First-principles data

Ni₂Te₃O₈ [No. 15] by r2SCAN+U => shear modulus 38.2 GPa, Young's modulus 93.7 GPa, Poisson ratio 0.23, density 5.64 g/cm³, hydrostatic bulk modulus 57.1 GPa, universal anisotropy index 0.33